Computed values

According to revPBE0, trigonal CaMg2Sb2 (P-3m1) (+0.5% [11-20] uniaxial strain) has a calculated E_g^dir of 2.684 eV.
According to HISS, hexagonal GaBr2I (P6_3/mmc) (ε_biax = -1.5% in the (11-20) plane) has a calculated E_g^dir of 2.362 eV.
According to DFT-PBEsol, cubic CaSrGe (F-43m) has a calculated E_g^dir of 0.379 eV.
At the DD-r2SCANH level, rhombohedral ScInN2 (R-3m) shows a calculated E_g^dir of 2.673 eV.
According to DFT-r2SCAN, rhombohedral Ga3Al2P2Sb3 (R3m) (lattice fixed to that of Ga3Al2P2As3) has a calculated E_g^dir of 0.908 eV.
At the DFT-HSE06 level, Ag2InGaS4 (I-4) shows a calculated E_g^dir of 1.832 eV.
At the DFT-r2SCAN level, Be4Zn2S3Se3 (P3m1) shows a calculated E_g^dir of 3.099 eV.
At the DFT-HSE06 level, orthorhombic BaCaBeSb2 (Cmc2_1) shows a calculated E_g^dir of 0.847 eV.